Calculated properties

RbFeF6 [R-3m], spins parallel | GGA-PBEsol | atomic volume: 15.3 Å^3/atom
FeSi2 [C2/m] | optB88-vdW (remark: doubtful: it includes the strain energy of another functional's geometry) | energy relative to the Cmce phase: 91.69 meV atom⁻¹